Simulation summary

compound	symmetry	case	functional	remark	result
GaInO₄Zn	R3m	neutral vacancy on the Zn sublattice, 28-atom supercell	PBEsol	-	total spin moment ms of the cell 2 μ_B; maximum spin magnetic moment on a single atom 0.405 μ_B
HfS₃SeZr	P3m1	I-on-S substitution (site 1 of 3), 1 of 12 replaced	LDA	doubtful	total spin moment ms of the cell 0.333 μ_B; maximum spin magnetic moment on a single atom 0.036 μ_B
cubic ZnIn2S4	Fd-3m	neutral Zn-on-In antisite, 28-atom cell	PBE	-	total spin moment ms of the cell 0.962 μ_B; maximum spin magnetic moment on a single atom 0.076 μ_B
ordered Ge₀.₇Si₀.₃	P1	neutral vacancy on the Ge sublattice (site 6 of 7), 30-atom supercell	MS2	doubtful	total spin moment ms of the cell 0.181 μ_B; maximum spin magnetic moment on a single atom 0.014 μ_B
O₄SiTi	F4̄3m	neutral vacancy on the Si sublattice, 24-atom supercell	PBEsol+U	-	total spin moment ms of the cell 4 μ_B; maximum spin magnetic moment on a single atom 0.848 μ_B
hexagonal tungsten bronze-type AlF₃	-	Cd-on-Al substitution (site 1 of 2), 1 of 6 replaced	PBEsol+D3(BJ)	-	total spin moment ms of the cell 1 μ_B; maximum spin magnetic moment on a single atom 0.155 μ_B
Al₂N₃Y	Cmc2₁	Zn-on-Al substitution, doped with 25% zinc	PBEsol	-	total spin moment ms of the cell 0.934 μ_B; maximum spin magnetic moment on a single atom 0.174 μ_B
AlGaN2	P3m1	Zn substituting for Ga, 1 in 9	LDA	doubtful	total spin moment ms of the cell 0.131 μ_B; maximum spin magnetic moment on a single atom 0.010 μ_B
SeTeW	-	P-on-Se substitution in a sheet, 1 of 12 replaced	PBE	-	total spin moment ms of the cell 1 μ_B; maximum spin magnetic moment on a single atom 0.141 μ_B
BiSbSe₃	-	neutral Bi-on-Se antisite defect (next to 3 Bi) in a sheet, 35-atom simulation cell, biaxially strained in-plane by +1.5%	PBEsol	doubtful	total spin moment ms of the cell 0.314 μ_B; maximum spin magnetic moment on a single atom 0.024 μ_B
InGaSe2	P-6m2	Pb substituting for Ga, 1 in 8	PBE+D3(BJ)	doubtful: the moment doesn't fit the electron count, so bands are partly filled on this k-mesh	total spin moment ms of the cell 0.667 μ_B; maximum spin magnetic moment on a single atom 0.085 μ_B
Hf₂O₈SiSn	I4̄m2	neutral vacancy on the Hf sublattice (4-fold site), 24-atom supercell	PBEsol	-	total spin moment ms of the cell 4 μ_B; maximum spin magnetic moment on a single atom 0.445 μ_B
tetragonal AgInSe₂	-	neutral Se-on-Ag antisite defect, 32-atom supercell	r2SCAN	-	total spin moment ms of the cell 1 μ_B; maximum spin magnetic moment on a single atom 0.362 μ_B
AlSb	P3m1	neutral Al vacancy, under +2.25% of biaxial strain in the (0001) plane, 36-atom cell	LDA	doubtful	total spin moment ms of the cell 0.148 μ_B; maximum spin magnetic moment on a single atom 0.013 μ_B
AgCl₆Cs₂In double perovskite	-	Se-on-Cl substitution, doped with 16.7% selenium	PBE	-	total spin moment ms of the cell 0.999 μ_B; maximum spin magnetic moment on a single atom 0.335 μ_B
Al₂As₃Ga	Cm	neutral vacancy on the As sublattice (site 1 of 6), 36-atom supercell	PBEsol	doubtful	total spin moment ms of the cell 0.444 μ_B; maximum spin magnetic moment on a single atom 0.037 μ_B
I₂NbS₂	-	Te-on-I substitution in a sheet, doped with 25% tellurium	r2SCAN	-	total spin moment ms of the cell 1 μ_B; maximum spin magnetic moment on a single atom 0.398 μ_B
GaP	P3m1	O-on-P substitution, 1 of 18 replaced	HSE06	-	total spin moment ms of the cell 1 μ_B; maximum spin magnetic moment on a single atom 0.069 μ_B
KTaO3	P4/mmm	neutral K vacancy, under -1% of biaxial strain in the (001) plane, 30-atom cell	PBEsol	doubtful	total spin moment ms of the cell 0.007 μ_B; maximum spin magnetic moment on a single atom 0.000 μ_B
Mg3SSe2	P-3m1	Al substituting for Mg (next to 6 Se), 16.7% Al	PBEsol+D3	doubtful	total spin moment ms of the cell 0.041 μ_B; maximum spin magnetic moment on a single atom 0.018 μ_B
InGa3Te2Se2	P3m1	Hg substituting for Ga (site 2 of 3), 1 in 12	LDA	doubtful: a missing or small moment may come from starting with too little spin, or none	total spin moment ms of the cell 0.000 μ_B; maximum spin magnetic moment on a single atom 0.000 μ_B
AlO₃Sc	R3c	Zr-on-Al substitution, doped with 12.5% zirconium	PBE	-	total spin moment ms of the cell 1 μ_B; maximum spin magnetic moment on a single atom 0.324 μ_B
InLiMn₂Te₄	I4̄2m	neutral In-on-Mn antisite defect, 32-atom supercell	r2SCAN	doubtful: the moment doesn't fit the electron count, so bands are partly filled on this k-mesh	total spin moment ms of the cell 4.249 μ_B; maximum spin magnetic moment on a single atom 4.327 μ_B
ordered Ge₂.₅Si₀.₅N₄	Pm	neutral vacancy on the N sublattice (site 6 of 8), 28-atom supercell	LAK	doubtful	total spin moment ms of the cell 0.475 μ_B; maximum spin magnetic moment on a single atom 0.115 μ_B
LaLuO₈Ta₂	C2	Hf-on-Ta substitution (site 1 of 2), 1 of 4 replaced	PBE	-	total spin moment ms of the cell 0.969 μ_B; maximum spin magnetic moment on a single atom 0.164 μ_B
SnSi3O8	C2/m	neutral Si vacancy (site 2 of 2), 48-atom cell	vdW-DF-cx	doubtful: the moment doesn't fit the electron count, so bands are partly filled on this k-mesh	total spin moment ms of the cell 3.889 μ_B; maximum spin magnetic moment on a single atom 0.580 μ_B
O₄TaY	C2/m	Hf-on-Ta substitution, doped with 25% hafnium	WC	-	total spin moment ms of the cell 0.995 μ_B; maximum spin magnetic moment on a single atom 0.256 μ_B
molybdenite (MoS₂)	P6₃/mmc	neutral vacancy on the Mo sublattice, 24-atom supercell	PBE	-	total spin moment ms of the cell 0.000 μ_B; maximum spin magnetic moment on a single atom 0.000 μ_B
w-AlN	-	neutral vacancy on the Al sublattice, 36-atom supercell	PBE	-	total spin moment ms of the cell 3.001 μ_B; maximum spin magnetic moment on a single atom 0.417 μ_B
perovskite F₃KZn	-	Ga-on-Zn substitution, doped with 12.5% gallium	LDA	doubtful	total spin moment ms of the cell 0.404 μ_B; maximum spin magnetic moment on a single atom 0.250 μ_B
KMgP	Cmme	neutral interstitial H, -4.5% biaxial strain in the (110) plane of the ordered structure, 24-atom supercell	r2SCAN	doubtful	total spin moment ms of the cell 1 μ_B
CuAu-I ordered In₀.₅Ga₀.₅As	P4̄m2	Ti-on-Ga substitution, 1 of 8 replaced	PBEsol	-	total spin moment ms of the cell 0.926 μ_B; maximum spin magnetic moment on a single atom 0.609 μ_B